Calculated properties

Within PBEsol on HSE06 geometries, a Pd dopant on a Mg site in MgO (charge +1, spin 1/2, about D4h symmetry) is found to have a net spin on all the Mg atoms of 0.02 electrons, a net spin on all the O atoms of 0.43 electrons and a net spin on all the Pd atoms of 0.55 electrons.